Simulation summary

* Pb4 Se4 Sn1 Te1 (space group Cm): DFT (LDA) (remark: doubtful: it includes the strain energy of another functional's geometry) formation energy -0.47 eV per atom
* GdPt2Ge2 (space group P4/nmm): hybrid DFT (HSE06) (remark: doubtful: it includes the strain energy of another functional's geometry) formation energy -1.01 eV per atom
* Cu4 Ge2 S4 Se3 Te1 Zn2 (space group P1): DFT (r2SCAN) formation energy -0.46 eV per atom
* Al2 In2 P1 Sb3 (space group Cmm2): MACE-MPA-0 (machine-learned potential) formation energy -0.18 eV per atom
* I2 La2 Sn1 (space group P-3m1), free-standing 2D crystal, 1 ML: LAK (remark: doubtful: it includes the strain energy of another functional's geometry) formation energy -1.45 eV per atom
* Cd1 Na2 Se4 Si1 (space group I-4): DFT (r2SCAN) formation energy -0.93 eV per atom
* Ni1 Pd9 Sn2 (space group P4/mmm): r2SCAN-L (remark: not the ground state; doubtful: it includes the strain energy of another functional's geometry) formation energy -0.26 eV per atom
* SnGe5Se3S3 (space group Cm): PET-OMat-S (machine-learned potential) formation energy -0.25 eV per atom
* Ag1 Rh2 Y3 (space group P4/mmm): MACE-MPA-0 (machine-learned potential) formation energy -0.69 eV per atom
* FeAl3Si2 (space group Pbcn): SevenNet-0 (machine-learned potential) formation energy -0.28 eV per atom
* Ge1 I4 Pb1 (space group C2/m): r2SCAN+rVV10 formation energy -0.78 eV per atom
* Al1 Cu1 Hg2 Se4 (space group I-4): SCAN formation energy -0.47 eV per atom